Calculations on NaBaSrO6I (R3) with HSE06 yield a calculated direct gap Eg,dir of 4.070 eV.
Calculations on ZrRuFeSn (F-43m) with HSEsol yield a calculated direct gap Eg,dir of 1.220 eV, a G_VRH of 131.2 GPa, an aggregate Young's modulus Y (VRH) of 326.7 GPa, an elastic stiffness c11 of 376.1 GPa, an elastic stiffness c12 of 131.6 GPa and an elastic stiffness c44 of 137.6 GPa.
With HSE06, we obtain for Ba2HfOS3 (Immm) a calculated direct gap Eg,dir of 2.619 eV.
Calculations on K2PdSe2 (Cmc21) with HSE06 yield a calculated direct gap Eg,dir of 2.340 eV.
With mTASK, we obtain for KTlS3 (Cmc21) (under +1.12% shear between [001] and [010]) a calculated direct gap Eg,dir of 2.176 eV.
With HSE06, we obtain for YHf2TaO8 (I-4m2) (on the lattice of YGe2TaO8) a calculated direct gap Eg,dir of 5.069 eV.
Calculations on TlPbGaF6 (P3) with HSE06 (remark: doubtful: it relaxed to a cell whose proportions differ from the given one's by over 8%) yield a calculated direct gap Eg,dir of 6.162 eV.
Calculations on InAl5As3P3 (P3m1) ((0001) in-plane biaxial strain of -3%, no out-of-plane cell relaxation) with DD-r2SCANH yield a calculated direct gap Eg,dir of 2.451 eV.
With optB88-vdW, we obtain for Li2MgSiSe3S (P1) (on the lattice of Li2MgGeSe3S) a calculated direct gap Eg,dir of 2.853 eV.
With HISS, we obtain for Be3CdZn3S7 (R3m) a calculated direct gap Eg,dir of 3.458 eV.
With rVV10, we obtain for Mo2W2Se7S (Cm) (-1.5% uniaxial strain along [001], other dimensions held) a calculated direct gap Eg,dir of 1.007 eV.
Calculations on Ag2SiSe3 (P21/c) (-3.6% uniaxial strain along [010], other dimensions held) with r2SCAN50 yield a calculated direct gap Eg,dir of 4.536 eV.